Calculated properties

We ran TM on hexagonal Zr4InSiC2 (space group P-6m2) (remark: doubtful: it includes the strain energy of another functional's geometry) and found that its energy of formation is -0.85 eV per atom. When the (10-10) surface of Mn5Rh (space group P-62m) (15.1 Å film) is calculated with OFR2, the density of states within about 0.2 eV of the Fermi level is 1.270 states/eV per atom. We ran TASK on stannite-type CZTS and found that its mean electron mass is 0.18 electron masses. When the tetragonal Nb4CrN5 (100) surface (space group I4/m) (3.4 Å thick film) is calculated with r²SCAN, the work function is 2.94 eV. We ran HSE on rhombohedral Li4OsH6 (space group R-3c) and found that its computed widest gap near the Fermi level is 4.024 eV and its computed gap between filled and empty levels is 4.024 eV. When V4Co4Si3Ge (space group P-43m) is calculated with GGA-PBEsol, the birefringence (extraordinary less ordinary index) is 0.000. We ran r²SCAN on the Ag_Cu defect in tetragonal La2CuIn7 (space group P4mm) (sublattice concentration 1/4) and found that its lattice constant a is 4.698 Å, its lattice constant c is 11.80 Å, its mean distance from the doped site to its 5 nearest neighbours is 2.734 Å and its change in volume per atom is 0.878 %. We ran rVV10 on the V_Cu^{0} defect (10-fold site) in orthorhombic Cu2Te (copper(I) telluride) (space group Cmcm) (36-atom simulation cell) and found that its density of states within about 0.4 eV of the Fermi level is 0.461 states/eV per atom. When the (010) surface of MgCdSe2 (space group Cm) (4.3 Å film) is calculated with PET-OMat-S+D3(BJ) (machine-learned potential), the surface energy is 0.48 J/m². When the tetragonal MgZrZn2 (110) surface (space group P4/mmm) (10.9 Å thick film) is calculated with HSE, the density of states within about 0.2 eV of the Fermi level is 0.548 states/eV per atom. We ran r2SCAN+rVV10 on Au substituting for Ni (14-fold site) in Ni2Ge (space group P63/mmc) (1 in 24) and found that its density of states within about 0.4 eV of the Fermi level is 0.537 states/eV per atom. When the V_In^{0} defect (site 2 of 4) in monoclinic EuAg4In8 (space group C2/m) (26-atom supercell, referenced to the pure elements) is calculated with PET-OMat-S (machine-learned potential), the defect formation energy is 0.42 eV. When the Nb_Si defect in orthorhombic Cu2HgSiS4 (space group Pmn21) (sublattice concentration 1/4) is calculated with HSE (remark: doubtful), the computed widest gap near the Fermi level is 0.930 eV. When Hf4Mn2FeCo5 (space group C2/m) is calculated with HSE (remark: doubtful: it includes the strain energy of another functional's geometry), the energy of mixing from Hf2MnCo3 and Hf2MnFe3 in the R-3m structure is -2.007 meV/atom. When monoclinic Na2LiCa6N3Se3 (space group C2/m) is calculated with r2SCAN+D4 (remark: doubtful: it includes the strain energy of another functional's geometry), the energy of mixing from LiCa2NSe and NaCa2NSe in the P4/mmm structure is -2.354 meV/atom. When the Re_Mo defect in rhombohedral Ta3W3Mo (space group R3m) (sublattice concentration 1/4) is calculated with MACE-MPA-0 (machine-learned potential), the substitution energy is -0.41 eV.